Cu6PdRh in P4/mmm, neutral Cu vacancy (V_Cu) (next to 8 Cu and 4 Rh), 32-atom host supercell / DFT-HSE06 / density of states within about 0.4 eV of the Fermi level 0.372 states/eV per atom
AuPd7 in Fm-3m / DFT-PBEsol / density of states within about 0.4 eV of the Fermi level 1.540 states/eV per atom
Hf3PtSe8 in P-3m1 / rVV10 (remark: doubtful: the result may have an error that comes from the set-up or the analysis) / density of states within about 0.4 eV of the Fermi level 0.136 states/eV per atom
RuTa3Se8 in Cm, Bi atom occupying a Se lattice site (Bi_Se) (site 3 of 4), 1 of 16 replaced / MS-PBEl (remark: doubtful: the cells may differ in a second way, such as a distortion that only some of them made, so their differences needn't come from the stated change) / density of states within about 0.4 eV of the Fermi level 0.366 states/eV per atom